First-principles data

At the HSE06 with spin–orbit coupling level, n-type carriers in half-Heusler NbIrGe [F$\bar{4}$3m, cubic] shows a 900 K Seebeck coefficient when doped to 1e+18 carriers per cubic centimeter of -579 uV/K, a 900 K Seebeck coefficient when doped to 1e+19 carriers per cubic centimeter of -385 uV/K, a 900 K Seebeck coefficient when doped to 1e+20 carriers per cubic centimeter of -200 uV/K and a 900 K Seebeck coefficient when doped to 1e+21 carriers per cubic centimeter of -91 uV/K. According to r²SCAN with spin–orbit coupling, n-type carriers in Mg$_2$PdO$_4$ [Cmmm, orthorhombic] has a 900 K Seebeck coefficient when doped to 1e+18 carriers per cubic centimeter of -774 uV/K, a 900 K Seebeck coefficient when doped to 1e+19 carriers per cubic centimeter of -576 uV/K, a 900 K Seebeck coefficient when doped to 1e+20 carriers per cubic centimeter of -378 uV/K and a 900 K Seebeck coefficient when doped to 1e+21 carriers per cubic centimeter of -189 uV/K. According to HSE06 with spin–orbit coupling, n-type carriers in Sr$_3$Ga$_3$SbSi$_2$O$_{14}$ [P321, trigonal] has a 900 K Seebeck coefficient when doped to 1e+18 carriers per cubic centimeter of -530 uV/K, a 900 K Seebeck coefficient when doped to 1e+19 carriers per cubic centimeter of -334 uV/K and a 900 K Seebeck coefficient when doped to 1e+20 carriers per cubic centimeter of -153 uV/K. At the r²SCAN with spin–orbit coupling level, electrons in Cs3Bi [Fm-3m] (remark: The undoped crystal's own electrons and holes change the coefficient by 10 μV/K or more up to 10¹⁸ per cm³ at 900 K, and the second set's often at heavier doping and lower temperature too. Those values hang on the gap, and on giving electrons and holes the same relaxation time. r2SCAN usually makes a gap too narrow. HSE06 gives these bands a gap of 0.54 eV) shows a 900 K Seebeck coefficient when doped to 1e+18 carriers per cubic centimeter of -291 uV/K, a 900 K Seebeck coefficient when doped to 1e+19 carriers per cubic centimeter of -253 uV/K and a 900 K Seebeck coefficient when doped to 1e+20 carriers per cubic centimeter of -158 uV/K. According to HSE06 with spin–orbit coupling, n-type carriers in Ba$_2$LaNbO$_6$ [C2/m, monoclinic] has a 900 K Seebeck coefficient when doped to 1e+18 carriers per cubic centimeter of -742 uV/K, a 900 K Seebeck coefficient when doped to 1e+19 carriers per cubic centimeter of -544 uV/K, a 900 K Seebeck coefficient when doped to 1e+20 carriers per cubic centimeter of -348 uV/K and a 900 K Seebeck coefficient when doped to 1e+21 carriers per cubic centimeter of -169 uV/K. At the HSE06 with spin–orbit coupling level, hole carriers in La$_3$ONS$_2$ [C2/m, monoclinic] shows a 900 K Seebeck coefficient when doped to 1e+18 carriers per cubic centimeter of 809 uV/K, a 900 K Seebeck coefficient when doped to 1e+19 carriers per cubic centimeter of 611 uV/K, a 900 K Seebeck coefficient when doped to 1e+20 carriers per cubic centimeter of 412 uV/K and a 900 K Seebeck coefficient when doped to 1e+21 carriers per cubic centimeter of 212 uV/K. At the r²SCAN with spin–orbit coupling level, hole carriers in Bi$_2$Te$_2$O$_7$ [C2/m, monoclinic] shows a 900 K Seebeck coefficient when doped to 1e+18 carriers per cubic centimeter of 753 uV/K, a 900 K Seebeck coefficient when doped to 1e+19 carriers per cubic centimeter of 555 uV/K, a 900 K Seebeck coefficient when doped to 1e+20 carriers per cubic centimeter of 357 uV/K and a 900 K Seebeck coefficient when doped to 1e+21 carriers per cubic centimeter of 160 uV/K. According to HSE06 with spin–orbit coupling, hole carriers in YZrF$_7$ [P2$_1$, monoclinic] (remark: The holes are so heavy that they may hop rather than move in bands, which the calculation assumes) has a 900 K Seebeck coefficient when doped to 1e+18 carriers per cubic centimeter of 844 uV/K, a 900 K Seebeck coefficient when doped to 1e+19 carriers per cubic centimeter of 646 uV/K, a 900 K Seebeck coefficient when doped to 1e+20 carriers per cubic centimeter of 448 uV/K and a 900 K Seebeck coefficient when doped to 1e+21 carriers per cubic centimeter of 252 uV/K. At the r²SCAN with spin–orbit coupling level, hole carriers in CuAu-type copper indium disulfide (remark: The undoped crystal's own electrons and holes change the coefficient by 10 μV/K or more up to 10¹⁹ per cm³ at 600 K and up to 10²⁰ at 900 K, and the second set's often at heavier doping and lower temperature too. Those values, of which some even have their sign reversed, hang on the gap, and on giving electrons and holes the same relaxation time. r2SCAN usually makes a gap too narrow. HSE06 gives these bands a gap of 1.12 eV) shows a 900 K Seebeck coefficient when doped to 1e+18 carriers per cubic centimeter of -110 uV/K, a 900 K Seebeck coefficient when doped to 1e+19 carriers per cubic centimeter of 22 uV/K, a 900 K Seebeck coefficient when doped to 1e+20 carriers per cubic centimeter of 340 uV/K and a 900 K Seebeck coefficient when doped to 1e+21 carriers per cubic centimeter of 182 uV/K. According to r²SCAN with spin–orbit coupling, hole carriers in Cd$_2$SnSiAs$_4$ [I$\bar{4}$2m, tetragonal] (remark: The undoped crystal's own electrons and holes change the coefficient by 10 μV/K or more up to 10¹⁹ per cm³ at 300 K, up to 10²⁰ at 600 K and up to 10²⁰ at 900 K, and the second set's often at heavier doping and lower temperature too. Those values, of which some even have their sign reversed, hang on the gap, and on giving electrons and holes the same relaxation time. r2SCAN usually makes a gap too narrow) has a 900 K Seebeck coefficient when doped to 1e+18 carriers per cubic centimeter of -38 uV/K, a 900 K Seebeck coefficient when doped to 1e+19 carriers per cubic centimeter of -26 uV/K, a 900 K Seebeck coefficient when doped to 1e+20 carriers per cubic centimeter of 97 uV/K and a 900 K Seebeck coefficient when doped to 1e+21 carriers per cubic centimeter of 128 uV/K. At the HSE06 with spin–orbit coupling level, hole carriers in K$_2$PbCr$_2$O$_8$ [R$\bar{3}$m, rhombohedral] (remark: The holes are so heavy that they may hop rather than move in bands, which the calculation assumes) shows a 900 K Seebeck coefficient when doped to 1e+18 carriers per cubic centimeter of 830 uV/K, a 900 K Seebeck coefficient when doped to 1e+19 carriers per cubic centimeter of 632 uV/K, a 900 K Seebeck coefficient when doped to 1e+20 carriers per cubic centimeter of 433 uV/K and a 900 K Seebeck coefficient when doped to 1e+21 carriers per cubic centimeter of 230 uV/K. According to HSE06 with spin–orbit coupling, hole carriers in orthorhombic perovskite bismuth indate [Pna2$_1$, orthorhombic] has a 900 K Seebeck coefficient when doped to 1e+18 carriers per cubic centimeter of 840 uV/K, a 900 K Seebeck coefficient when doped to 1e+19 carriers per cubic centimeter of 642 uV/K, a 900 K Seebeck coefficient when doped to 1e+20 carriers per cubic centimeter of 443 uV/K and a 900 K Seebeck coefficient when doped to 1e+21 carriers per cubic centimeter of 243 uV/K. According to r²SCAN with spin–orbit coupling, electrons in Li6Nb2O7 [P-1] (remark: The undoped crystal's own electrons and holes change the coefficient by 10 μV/K or more up to 10¹⁹ per cm³ at 600 K and up to 10²⁰ at 900 K, and the second set's often at heavier doping and lower temperature too. Those values, of which some even have their sign reversed, hang on the gap, and on giving electrons and holes the same relaxation time. r2SCAN usually makes a gap too narrow. HSE06 gives these bands a gap of 1.28 eV) has a 900 K Seebeck coefficient when doped to 1e+18 carriers per cubic centimeter of 53 uV/K, a 900 K Seebeck coefficient when doped to 1e+19 carriers per cubic centimeter of -4 uV/K, a 900 K Seebeck coefficient when doped to 1e+20 carriers per cubic centimeter of -219 uV/K and a 900 K Seebeck coefficient when doped to 1e+21 carriers per cubic centimeter of -121 uV/K. According to HSE06 with spin–orbit coupling, n-type carriers in lead zirconium oxide [R$\bar{3}$, rhombohedral] has a 900 K Seebeck coefficient when doped to 1e+18 carriers per cubic centimeter of -779 uV/K, a 900 K Seebeck coefficient when doped to 1e+19 carriers per cubic centimeter of -581 uV/K, a 900 K Seebeck coefficient when doped to 1e+20 carriers per cubic centimeter of -382 uV/K and a 900 K Seebeck coefficient when doped to 1e+21 carriers per cubic centimeter of -184 uV/K. According to DFT-HSE06, electrons in NdZnSbO [P4/nmm] has a 900 K Seebeck coefficient when doped to 1e+18 carriers per cubic centimeter of -328 uV/K, a 900 K Seebeck coefficient when doped to 1e+19 carriers per cubic centimeter of -331 uV/K, a 900 K Seebeck coefficient when doped to 1e+20 carriers per cubic centimeter of -180 uV/K and a 900 K Seebeck coefficient when doped to 1e+21 carriers per cubic centimeter of -116 uV/K. According to HSE06 with spin–orbit coupling, n-type carriers in B1 yttrium monoantimonide has a 900 K Seebeck coefficient when doped to 1e+18 carriers per cubic centimeter of -22 uV/K, a 900 K Seebeck coefficient when doped to 1e+19 carriers per cubic centimeter of -22 uV/K, a 900 K Seebeck coefficient when doped to 1e+20 carriers per cubic centimeter of -24 uV/K and a 900 K Seebeck coefficient when doped to 1e+21 carriers per cubic centimeter of -30 uV/K.